DFT results

interstitial N atom beneath the Mo(100) surface, 1.3 N atoms/nm², most stable site up to 2.15 Å deep
functional: rev-vdW-DF2
remark: run without spin, though it may be magnetic
vibrational wavenumber of N in the frozen host (lowest of its three modes): 402 cm⁻¹
second lowest of the three N normal-mode frequencies in a rigid host: 404 cm⁻¹
frozen-host frequency of the hardest of the three vibrational modes of the nitrogen atom: 737 cm⁻¹